Computed values

formula & space group & system & functional & N–As bond length at the defect (64-site supercell, single k-point) [Å] \\
\hline
zinc-blende gallium(III) arsenide & F$\bar{4}$3m & interstitial N atom, charge -1, Cs symmetry & RPBE at r2SCAN's lattice & 1.866 \\